Calculated properties

Formula, Space group, System, Functional, Result
MoSi2, I4/mmm, "B migration by the interstitial mechanism, at the highest saddle for diffusion along [001], B next to 6 Si and 2 Mo", r2SCAN, d_min(B-Si) 1.97 angstrom; d_min(B-Mo) 2.02 angstrom; distance between the B atom and the closest Si site of the perfect lattice 1.68 angstrom; site-to-site distance d for the B jump 1.92 angstrom
TiSi2, Cmcm, "interstitial B, most stable site, B next to 3 Si and 2 Ti", r2SCAN, d_min(B-Si) 1.93 angstrom; d_min(B-Ti) 2.03 angstrom; distance between the B atom and the closest Ti site of the perfect lattice 1.78 angstrom